First-principles data

compound, space group, system, functional, remark, result, experimental value
CaTiGeO5, C2/c, -, PBEsol, -, atomic volume 12.0 Å^3/atom, -
tetragonal NaClF, I4/mmm, -, PET-MAD-S 1.6 (machine-learned potential), -, atomic volume 17.0 Å^3/atom, -
orthorhombic Cu₂SnTe₃, Imm2, at 2 GPa, PBEsol, -, "electronic density of states near the Fermi level (within about 0.2 eV) 0.133 states/eV per atom; Hill shear modulus 21.11 GPa; isotropic Young's modulus in the Voigt–Reuss–Hill (VRH) scheme 57.07 GPa; isotropic Poisson ratio (VRH) 0.352; vL (polycrystal) 3.785 km/s; speed of sound (shear waves, polycrystal) 1.811 km/s", -
monoclinic SO₃, P2₁/c, -, r²SCAN+D3(BJ), -, strong-absorption onset (α = 10 μm⁻¹) 7.177 eV; optical reflectance for 589 nm light 6.660 %; refractive index n (λ = 589 nm) 1.696; k (589 nm) 0.000; refractive index n (λ = 193 nm) 2.011; k (193 nm) 0.001, -
PbMn2F6, P-31m, -, MS-PBEl, doubtful: it includes the strain energy of another functional's geometry, heat of formation -2.36 eV/atom, -
orthorhombic FeCo₇, Fmmm, -, PET-OMat-S (machine-learned potential), -, heat of formation 0.02 eV/atom, -
orthorhombic PdAuIn, Imma, -, PBEsol, -, atomic volume 20.3 Å^3/atom, -
orthorhombic Ti₂ZrTaW₄Si₄, Amm2, keeping the Hf₂ZrTaW₄Si₄ lattice, PBEsol, -, compression modulus 186 GPa, -
orthorhombic MgCd₂Y₃Au₂Ag, Amm2, "Amm2 site ordering, fraction of unlike pairs = 33%", HSE06, doubtful: it includes the strain energy of another functional's geometry, heat of formation -0.62 eV/atom, -
spinel Ni₂GeO₄, -, at 2.5 GPa, TASK, -, magnetization M 0.57 μ_B/atom, -
cubic Be₅Fe, F4̄3m, FM state, HSE06, -, calculated energy band gap 0.00 eV, -
monoclinic ordered Cs₀.₅Na₀.₅O, C2/c, -, r2SCAN, -, calculated energy band gap 2.54 eV, -
36H-SiC, -, "-2.25% (0001) biaxial strain, out-of-plane dimension fixed", r²SCAN+D3(BJ), -, conduction-band effective mass 0.52 m_e, "unstrained SiC (6H, P63mc): electron mass = 0.61 m_e"
orthorhombic MgVO₃, Cmcm, -, LAK, -, magnetization M 0.20 μ_B/atom, -
Cd5S2Se2Te, P1, Cm order with 47% unlike pairs, PBEsol, -, electronic density of states near the Fermi level (within about 0.4 eV) 0.177 states/eV per atom; E − E(C2/m ordering) 0.319 meV/atom, -
tetragonal Fe₇Co₅MnNi, P4mm, -, PET-OMat-S (machine-learned potential), -, compression modulus 177 GPa, -
monoclinic CaGa₄O₇, C2/c, "+1.5% [010] uniaxial strain, lateral dimensions fixed", WC, -, calculated min. direct gap 2.523 eV, -
MgZn4S4Te, I-4m2, on the lattice of MgCd4S4Te, MS2, -, harmonic mean of the directional hole effective masses 0.585 m_e, -
C5H5NO, P41212, -, rVV10, -, harmonic mean of the directional hole effective masses 3.584 m_e, -
orthorhombic ordered Sn₀.₅Si₀.₅C₃, Amm2, -1% uniaxial deformation along [010], rev-vdW-DF2, -, calculated energy band gap 0.00 eV, -
V5RuGe2, P-4m2, -, HSE06, -, calculated energy band gap 0.00 eV, -
rhombohedral CAl₄Cl₆O, R3m, -, r²SCAN+D4, -, calculated energy band gap 2.83 eV, -
Ca2AlGaN2, Ima2, -, PET-MAD-S 1.6 (machine-learned potential), -, atomic volume 15.9 Å^3/atom, -
Cd5SSeTe3, R3m, R3m order with 14% unlike pairs, PBEsol, -, atomic volume 31.0 Å^3/atom, -